Formula & Space group & Case & Functional & Remark & Result \\
\hline
formation of Si(OH)3(OP(O)(OH)2) and SiH3(NHSiH3) from Si(OH)3(N(SiH3)2) and H3PO4 in water & - & 1 M undissociated species in pure water, implicit solvent only & ωB97M-V/C-PCM//B3LYP-D4 & checked against only a few measurements & Gibbs energy of reaction at 25 °C -36.5 kJ/mol \\
hydroxylated monoclinic ZrO2(-111), with 4.5 bridging OH per nm² & - & surface Zr atom (bonded to 7 O, and to O of the adsorbate; 1.5 Å below the adsorbate-free surface's top heavy atom) beside reacted tBuCOOH (split into C5H9O2 (on Zr) and H (on O)), coverage 0.75 per nm² & PBEsol ΔSCF on r2SCAN+rVV10 geometries & its lab check passed, but had no case like this; other products may be lower; less sure for a transition metal in a compound & core-level Zr 3d5/2 binding-energy shift (relative to the substrate's own line) 0.52 eV \\
alpha-Al2O3 & - & H interstitial, defects of charge -1 at 1×10²⁰ cm⁻³, no scattering by free electrons or holes, mean over crystal directions & r2SCAN + T-matrix and Boltzmann transport & this method missed its lab check on dopants that give free carriers; the defect's scattering is probably a little low & lattice thermal conductivity at 300 K (free paths limited by boundaries to 20 nm) 11.6 W/(m K); lattice thermal conductivity at 300 K (free paths limited by boundaries to 100 nm) 18.9 W/(m K); lattice thermal conductivity at 300 K (free paths limited by boundaries to 1000 nm) 28.2 W/(m K) \\
orthorhombic ZrP2 & Pnma & at the r2SCAN equilibrium geometry, lattice constants ordered b < a < c & HSE06 + Boltzmann transport with a constant mean free path & not checked against measurements & transverse orbital magnetoresistance Δρ/ρ (averaged over three axes, with field times mean free path at 100 T nm) 2.1 %; transverse orbital magnetoresistance Δρ/ρ (averaged over three axes, with field times mean free path at 1000 T nm) 82 %; longitudinal orbital magnetoresistance Δρ/ρ (averaged over three axes, with field times mean free path at 100 T nm) 0.86 %; longitudinal orbital magnetoresistance Δρ/ρ (averaged over three axes, with field times mean free path at 1000 T nm) 22 % \\
amorphous Al2O3 film on bixbyite-phase In2O3(001) & - & added F atom (bonded to 2 In at 2.10 to 2.38 Å with an angle of 100°; 0.3 Å into the bixbyite In2O3 from the interface) at an O vacancy with added 2 F (charge 0; 0.8 Å into the amorphous Al2O3 from the interface) in a stack & HSE06 & one small model of the interface; includes a wider rearrangement of the stack & intrinsic-atomic-orbital (IAO) charge of F (ground state) -0.51 e \\
Si dangling bond (backed by three N) with added H near the interface of SiO2 on Si3N4 (model 2) & - & z = 2.4 Å into amorphous Si3N4, with z = 0 at interface 2 & r2SCAN & one site in one model; a lower structure may be missing; not checked against measurements & passivation reaction energy (negative if exothermic) exchanging atoms with H2 molecules (Fermi level at mid-gap of amorphous Si3N4) -1.75 eV \\
amorphous In-Ga-Zn oxide (In:Ga:Zn = 2:2:1) & - & O atom (bonded to 1 In and 2 Ga; 3.50 Å from the defect) at interstitial H (charge +1; as a hydroxyl; nearest metals Ga at 2.3 Å, Zn at 2.6 Å, Ga at 2.9 Å, In at 3.1 Å and Ga at 3.2 Å) & r2SCAN & not checked against measurements; a learned potential made the glass; includes a lasting rearrangement of the glass; without the cell's charged background, about 0.2 eV higher per unit of positive charge; with the core hole its sign may differ & initial-state O 1s binding-energy shift (relative to its element's mean in the defect-free film) 0.54 eV; initial-state O 1s binding-energy shift (relative to the same atom without the defect) 0.37 eV \\
hexagonal RhB & - & r2SCAN-optimized geometry & HSE06 & - & ballistic conductance per area (across the (0001) plane) 0.469 ×10¹⁵ S/m²; ballistic conductance per area (across the (10-10) plane) 0.317 ×10¹⁵ S/m²; ballistic conductance per area (across the (11-20) plane) 0.324 ×10¹⁵ S/m²; ballistic conductance per area (across the (10-11) plane) 0.390 ×10¹⁵ S/m² \\
a shorted capacitor of wurtzite Al0.67Sc0.33N (0001) between Pt(001) electrodes & - & 8 cation planes thick, ordered alloy with zigzag chains of the rarer cation, fcc Pt strained to fit the film, abrupt single-domain model, at the interface that the polarization points away from & r2SCAN+rVV10 & not checked against measurements; the electrode is strained by up to 5.8% & areal density of contacts from the film's N to the electrode's Pt 10.9 per nm²; shortest length of contacts from the film's N to the electrode's Pt 2.05 Å; mean length of contacts from the film's N to the electrode's Pt 2.11 Å; areal density of contacts from the film's Sc to the electrode's Pt 12.1 per nm²; shortest length of contacts from the film's Sc to the electrode's Pt 2.73 Å; mean length of contacts from the film's Sc to the electrode's Pt 3.11 Å \\
substitutional W on one Si site 4.5 Å below the Si-terminated CoSi2(111) surface & - & - & rev-vdW-DF2 & - & height of W above the clean surface's top atoms -4.49 Å; displacement of W from the lattice site 0.05 Å; distance from W to the nearest Co 2.33 Å; distance from W to the nearest Si 2.69 Å; Bader charge of W 0.73 e; largest displacement of a host atom 0.15 Å \\
aqueous reaction of water with the SiGe model cluster Ge(OH)2F-SiH3 that breaks the Ge–Si bond & - & 3 additional explicit water molecules, pure water, associative mechanism & ωB97M-V/SMD//B3LYP-D4 & this method missed its lab check; in ωB97M-V/SMD it lies below a neighboring minimum, so is no barrier from that side & Gibbs energy of the second transition state relative to the separated reactants (Ge-Si breaks, 25 °C) 178.8 kJ/mol \\
tetragonal (P42/nmc) Hf0.5Zr0.5O2 with Gd on 6.25% of the cation sites, Si on 3.12% of the cation sites and compensating vacancies on 1.56% of the O sites & - & stress-free, one quasi-random Zr15Hf14Gd2SiO63 cell & PBEsol & not checked against measurements & shortest edge of the pseudocubic cell 5.079 Å; middle edge of the pseudocubic cell 5.079 Å; longest edge of the pseudocubic cell 5.149 Å \\
gas-phase protolysis Pt(MeCp)(CH3)3 + HCOOH → Pt(HCOO)(CH3)3 + MeCpH & - & MeCpH: 1-methylcyclopentadiene & transition-state theory with Eckart tunneling on r2SCAN-D4//ωB97X-D3(BJ) & the same calculation in ωB97M-V missed its lab check on rates & log10 of the rate constant in cm³ molecule⁻¹ s⁻¹ (100 °C, high-pressure limit) -20.9; log10 of the rate constant in cm³ molecule⁻¹ s⁻¹ (200 °C, high-pressure limit) -19.8; log10 of the rate constant in cm³ molecule⁻¹ s⁻¹ (300 °C, high-pressure limit) -19.0; log10 of the rate constant in cm³ molecule⁻¹ s⁻¹ (400 °C, high-pressure limit) -18.3 \\
the gas-phase reaction CH3C(O)OH + Si(NH2)4 → NH3 + Si(NH2)3(OC(O)(CH3)) & - & second reactant: a molecular model of an amino group; surface modeled: silicon nitride & PBE0-D3(BJ)//ωB97X-D3(BJ) & not checked against measurements & reaction enthalpy at 298 K -42.3 kJ/mol \\
Ge(100)-(2×1), with one Br on each dimer atom & - & etch step (*Ge)2(*GeBr)GeBr + HBr(g) → (*Ge)(*GeBr)GeBr2 + *GeH (HBr breaking the Ge-Ge back bond), 1.28 nm² cell & r2SCAN+rVV10 & its k-points omit Γ, so the gap may be too wide & highest occupied level of the slab (before the step, relative to vacuum) -6.04 eV; lowest unoccupied level of the slab (before the step, relative to vacuum) -4.78 eV \\
Si(100)-(2×1):F with one F per dimer atom & - & etch step (*Si)SiF3 + HCl(g) → *SiH + SiClF3(g) (HCl breaking the last Si-Si back bond; once the site has reacted with 2 F2), simulation box with 1.18 nm² in-plane area & r2SCAN+rVV10 & not checked against measurements; may include the relief of strain in an etched pit & reaction energy (from the separated reactants to the separated products) -0.92 eV; reaction energy (from the separated reactants to the adsorbed products, before desorption) -1.36 eV; desorption energy of the gaseous product 0.44 eV \\
non-crystalline In-Zn oxide of metal composition In:Zn = 1:2 & - & Zn atom (bonded to 4 O; to 5 O without the defect; 3.96 Å from the defect) at an O vacancy holding one H (charge +1; as H on metal; the missing O was bonded to 1 In and 3 Zn; nearest metals Zn at 1.6 Å, Zn at 2.3 Å, In at 2.3 Å, Zn at 2.9 Å and Zn at 3.6 Å) & LAK on r2SCAN geometries & such values missed their lab check; a learned potential made the glass; includes a lasting rearrangement of the glass & quadrupole coupling C_Q of ⁶⁷Zn 17.0 MHz \\
CH3CH2OH···Si(OCH3)(OSiH3)3 reactant complex on the gas-phase pathway to Si(OH)(OSiH3)3 + CH3CH2OCH3 & - & singlet; second reactant: a molecular model of a methoxy group; surface modeled: silica & PBE0-D3(BJ)//ωB97X-D3(BJ) & not checked against measurements & enthalpy at 298 K relative to the separated reactants -28.3 kJ/mol \\
the reaction CH3CHCH* → CH3CCH* + H* on Al-terminated θ-CuAl2(001) & - & - & harmonic transition-state theory on r2SCAN+rVV10//rev-vdW-DF2 & the same calculation in rev-vdW-DF2 missed its lab check on barriers & log10 of the forward rate constant in s⁻¹ (200 °C) 2.4; log10 of the forward rate constant in s⁻¹ (300 °C) 4.3; log10 of the forward rate constant in s⁻¹ (400 °C) 5.7; log10 of the backward rate constant in s⁻¹ (300 °C, per site at unit coverages) 8.0 \\
antipolar orthorhombic (Pbca) Hf0.5Zr0.5O2 with Sn on 6.25% of the cation sites and uncompensated vacancies on 1.56% of the O sites & - & stress-free, one quasi-random Hf15Zr15Sn2O63 cell & r2SCAN & not checked against measurements & shortest edge of the pseudocubic cell 5.018 Å; middle edge of the pseudocubic cell 5.092 Å; longest edge of the pseudocubic cell 5.255 Å \\
Ir(CH2CHCCH2)_ads on iridium (111) & - & - & rev-vdW-DF2 & - & shortest bond from adsorbate Ir to surface Ir 2.47 Å; shortest bond from adsorbate C to surface Ir 1.98 Å; longest C-C bond length within the adsorbate 1.48 Å; longest Ir-C bond length within the adsorbate 2.15 Å \\
supported Pd_4 cluster on a graphene sheet & - & most favorable adsorption geometry found, cluster unreacted with the surface & PBEsol & the same calculation in r2SCAN+rVV10 missed its lab check & binding energy per atom against isolated adatoms (positive if bound) 0.80 eV; energy to detach one atom as an isolated adatom 1.64 eV; energy per atom relative to the bulk metal 2.10 eV; binding energy per atom against free atoms (positive if bound) 2.34 eV; energy to split into adsorbed clusters of 2 and 2 atoms 1.92 eV \\
TaN & P-6m2 & free-standing 2.16 nm thick (0001) film, 15 atomic layers, both faces Ta-terminated & RPBE on rescaled r2SCAN geometries & functionals differ widely on its moments & density of states at the Fermi level 0.240 states/(eV atom) \\
glassy InGaZnO4 & - & In atom (bonded to 5 O; 3.73 Å from the defect) at interstitial H (charge -1; as a hydroxyl; nearest metals Zn at 2.4 Å, Ga at 2.4 Å, Zn at 2.5 Å, In at 2.7 Å and In at 2.8 Å) & r2SCAN & not checked against measurements; a learned potential made the glass; metals trap two of the electrons, and in HSE06 such forms are almost never as stable as charge +1; without the cell's charged background, about 0.2 eV higher per unit of positive charge; with the core hole its sign may differ & initial-state In 1s binding-energy shift (relative to its element's mean in the defect-free film) 0.34 eV; initial-state In 1s binding-energy shift (relative to the same atom without the defect) 0.04 eV \\